First-principles data

DFT-r2SCAN run on Au1 N1 Sr2 [R3m] finished: average Bader charge of Sr = 1.40 e, average Bader charge of Au = -0.86 e, average Bader charge of N = -1.93 e
DFT-r2SCAN run on Fe1 Li7 N4 [P2_1/m] finished: average Bader charge of Li = 0.86 e, average Bader charge of Fe = 1.34 e, average Bader charge of N = -1.83 e
DFT-r2SCAN run on Ga6 La1 Y1 [P-6m2] finished: average Bader charge of La = 1.35 e, average Bader charge of Y = 1.62 e, average Bader charge of Ga = -0.50 e
DFT-r2SCAN run on Au3 Mg3 Zn2 [Immm] finished: average Bader charge of Mg = 1.61 e, average Bader charge of Au = -1.63 e, average Bader charge of Zn = 0.03 e
DFT-r2SCAN run on Ge1 Pd8 V2 [Immm] finished: average Bader charge of V = 1.27 e, average Bader charge of Pd = -0.39 e, average Bader charge of Ge = 0.57 e
DFT-r2SCAN run on Au2 Ba1 In2 [C2/m] finished: average Bader charge of Ba = 1.34 e, average Bader charge of Au = -0.92 e, average Bader charge of In = 0.25 e
r2SCAN+rVV10 run on C4H10Cl4NbS2 [P21] finished: average Bader charge of Nb = 2.11 e, average Bader charge of C = -0.12 e, average Bader charge of H = 0.09 e, average Bader charge of S = -0.06 e, average Bader charge of Cl = -0.59 e
DFT-r2SCAN run on Co1 Fe2 P1 [I-4] finished: average Bader charge of Fe = 0.42 e, average Bader charge of Co = 0.04 e, average Bader charge of P = -0.88 e
DFT-r2SCAN run on Bi1 Ca1 Pt1 [P6_3mc] finished: average Bader charge of Ca = 1.39 e, average Bader charge of Pt = -1.27 e, average Bader charge of Bi = -0.13 e
DFT-r2SCAN run on Ir2 Mg2 Si3 [C2/m] finished: average Bader charge of Mg = 1.62 e, average Bader charge of Ir = -2.43 e, average Bader charge of Si = 0.54 e
DFT-r2SCAN run on gadolinium oxyorthosilicate (Gd2SiO5) [C2/c] finished: average Bader charge of Gd = 2.21 e, average Bader charge of Si = 3.31 e, average Bader charge of O = -1.54 e
DFT-r2SCAN run on Mg3Ag4 [I4/mmm] finished: average Bader charge of Mg = 1.45 e, average Bader charge of Ag = -1.09 e
r2SCAN+U run on Ba3ZnW2O9 [C2] finished: average Bader charge of Ba = 1.59 e, average Bader charge of Zn = 1.41 e, average Bader charge of W = 2.80 e, average Bader charge of O = -1.31 e
r2SCAN+rVV10 run on C12H10Br2CdN4S2 [C2/c] finished: average Bader charge of Cd = 1.06 e, average Bader charge of C = 0.27 e, average Bader charge of N = -1.37 e, average Bader charge of H = 0.23 e, average Bader charge of S = 0.12 e, average Bader charge of Br = -0.64 e
DFT-r2SCAN run on Fe3Cr12S20 [P-1] finished: average Bader charge of Fe = 1.11 e, average Bader charge of Cr = 1.37 e, average Bader charge of S = -0.99 e
DFT-r2SCAN run on In12 Sc1 Sr3 [P4/mmm] finished: average Bader charge of Sr = 1.25 e, average Bader charge of Sc = 1.38 e, average Bader charge of In = -0.43 e
DFT-r2SCAN run on Ru3 Sc4 Si1 [P4/mmm] finished: average Bader charge of Sc = 1.48 e, average Bader charge of Ru = -1.55 e, average Bader charge of Si = -1.30 e
DFT-r2SCAN run on C3 Cr4 Fe3 Sc2 [C2/c] finished: average Bader charge of Sc = 1.62 e, average Bader charge of Cr = 0.82 e, average Bader charge of Fe = -0.57 e, average Bader charge of C = -1.59 e
DFT-r2SCAN run on Ba4 Ge2 Mg1 N6 [Fddd] finished: average Bader charge of Ba = 1.42 e, average Bader charge of Mg = 1.66 e, average Bader charge of Ge = 1.82 e, average Bader charge of N = -1.83 e
r2SCAN+rVV10 run on Cu2 Se5 Sr2 Th1 [C2/m] finished: average Bader charge of Sr = 1.53 e, average Bader charge of Cu = 0.31 e, average Bader charge of Th = 2.16 e, average Bader charge of Se = -1.17 e
DFT-r2SCAN run on Ag1 Ga1 V1 [P2_1/m] finished: average Bader charge of V = 0.66 e, average Bader charge of Ag = -0.26 e, average Bader charge of Ga = -0.39 e
r2SCAN+U run on Ca2NiO4 [I4/mmm] finished: average Bader charge of Ca = 1.59 e, average Bader charge of Ni = 1.53 e, average Bader charge of O = -1.18 e
DFT-r2SCAN run on Au4 Hf1 Mn1 [C2/m] finished: average Bader charge of Hf = 1.93 e, average Bader charge of Mn = 1.04 e, average Bader charge of Au = -0.74 e
r2SCAN+rVV10 run on Pr1 Se3 Yb1 [Cmcm] finished: average Bader charge of Pr = 1.88 e, average Bader charge of Yb = 1.74 e, average Bader charge of Se = -1.21 e